DFT results

| Compound | Case | Functional | Remark | Result |
|---|---|---|---|---|
| gas-phase addition TS for RuOF4 + HF → Ru(OH)F5 | on the triplet potential energy surface | ωB97X-D3(BJ) | spin-contaminated | breaking H–F bond length 1.17 Å; H–F Mayer BO (bond being broken) 0.46; r_Ru–F (forming bond) 2.03 Å; Mayer bond order of the developing ruthenium–fluorine bond 0.51; r_H–O (forming bond) 1.25 Å; Mayer bond order of the developing hydrogen–oxygen bond 0.46 |
| the reactant complex of the gas-phase protolysis InCl2F + HCl → InCl3 + HF | singlet | ωB97X-D3(BJ) | - | H–F distance (bond formed in the reaction) 1.90 Å; Mayer bond order (MBO) of the H–F bond created during the reaction 0.05 |